Simulation summary

[GGA-PBEsol] Fe2SiGe (P4/mmm): density of states within about 0.2 eV of the Fermi level = 0.309 states/eV per atom, mean Fermi velocity = 2.430 10⁵ m/s, shear modulus (Hill average) = 88.40 GPa, Young's modulus (Hill average) = 235.5 GPa, elastic constant C11 = 345.5 GPa, elastic constant C12 = 215.9 GPa
[r²SCAN] Zr2TaSiC4 (P3m1), at 4.5 GPa: density of states within about 0.2 eV of the Fermi level = 0.433 states/eV per atom
[optPBE-vdW] Rh2Y2Mg (Immm): density of states within about 0.2 eV of the Fermi level = 0.540 states/eV per atom
[OFR2] AuTi4AsN2 (P-6m2): density of states within about 0.2 eV of the Fermi level = 0.452 states/eV per atom
[r²SCAN] ZrCuSn (P63/mmc): density of states within about 0.2 eV of the Fermi level = 0.356 states/eV per atom, Drude plasma energy (mean over directions) = 3.317 eV, Drude plasma energy (in the basal plane) = 2.252 eV, Drude plasma energy (along c) = 4.781 eV, resistivity times mean free path, ρλ (mean over directions) = 22.56 10⁻¹⁶ Ω m², resistivity times mean free path, ρλ (in the basal plane) = 42.82 10⁻¹⁶ Ω m²
[r2SCAN+D3(BJ)-ATM] Y2AuCu (P4/mmm): density of states within about 0.2 eV of the Fermi level = 0.546 states/eV per atom, mean Fermi velocity = 5.777 10⁵ m/s, Drude plasma energy (mean over directions) = 5.042 eV, Drude plasma energy (in the basal plane) = 4.847 eV, Drude plasma energy (along c) = 5.411 eV, resistivity times mean free path, ρλ (mean over directions) = 12.55 10⁻¹⁶ Ω m²
[GGA-PBEsol] AlRuHf4C2 (P-6m2): density of states within about 0.2 eV of the Fermi level = 0.542 states/eV per atom, shear modulus (Hill average) = 101.9 GPa, Young's modulus (Hill average) = 253.5 GPa, elastic constant C11 = 310.0 GPa, elastic constant C12 = 81.20 GPa, elastic constant C13 = 99.53 GPa
[optB86b-vdW] Cu2Sr (Fd-3m): density of states within about 0.2 eV of the Fermi level = 0.637 states/eV per atom
[vdW-DF-cx] In2N (R-3m): density of states within about 0.2 eV of the Fermi level = 0.263 states/eV per atom
[r²SCAN] Nb2ZrSi2C5 (R3m): density of states within about 0.2 eV of the Fermi level = 0.358 states/eV per atom
[DFT-LDA] AuRhHf2 (P4/mmm), on the lattice of Hf2RhZn: density of states within about 0.2 eV of the Fermi level = 0.915 states/eV per atom, mean Fermi velocity = 4.672 10⁵ m/s
[r²SCAN] Sc2Si (P6_3/mmc): density of states within about 0.2 eV of the Fermi level = 1.262 states/eV per atom
[MN15-L] RhIrBaO6 (P312): density of states within about 0.2 eV of the Fermi level = 0.339 states/eV per atom
[LAK] ZnNiIrNb (I-4m2): density of states within about 0.2 eV of the Fermi level = 0.361 states/eV per atom, mean Fermi velocity = 2.125 10⁵ m/s
[mBEEF] RuV2Ti (F-43m), at 9 GPa: density of states within about 0.2 eV of the Fermi level = 1.080 states/eV per atom, mean Fermi velocity = 4.024 10⁵ m/s
[OFR2] Hf5Sc (P-62m): density of states within about 0.2 eV of the Fermi level = 0.653 states/eV per atom